First-principles data

the bands' velocities (r2SCAN, with PBEsol's spin-orbit correction) predicts that AlB2-type TaB2 (spin-orbit: if heavy) has a plasma energy in r2SCAN, with any correction for spin-orbit coupling of 9.09 eV.
the bands' velocities (r2SCAN, with PBEsol's spin-orbit correction) predicts that Pt7Se8 (P-3m1, No. 164) (spin-orbit: if heavy) has a plasma energy in r2SCAN, with any correction for spin-orbit coupling of 3.69 eV.
the bands' velocities (r2SCAN, with PBEsol's spin-orbit correction) predicts that Rh3AlBi2 (P-62m, No. 189) (spin-orbit: if heavy) has a plasma energy in r2SCAN, with any correction for spin-orbit coupling of 4.64 eV.
the bands' velocities (r2SCAN, with PBEsol's spin-orbit correction) gives ScHf2ZrC4 (R-3m, No. 166) (spin-orbit: if heavy) a plasma energy in r2SCAN, with any correction for spin-orbit coupling of 4.39 eV.